First-principles data

Crystal; Symmetry; Case; Method; Remark; Highest zone-center phonon frequency [cm-1]
Zn5S2SeTe2; R3m, No. 160; -; DFT-r2SCAN; without LO-TO splitting; 327
BAlAs2; Pmm2; +1.5% biaxial strain in the (001) plane; DFT-r2SCAN; without LO-TO splitting; 615
Rb4TeSe; P4/mmm, No. 123; -; DFT-HSE06; without LO-TO splitting; 95
Cs2MgH4; I4/mmm, No. 139; -; DFT-PBEsol; without LO-TO splitting; 1031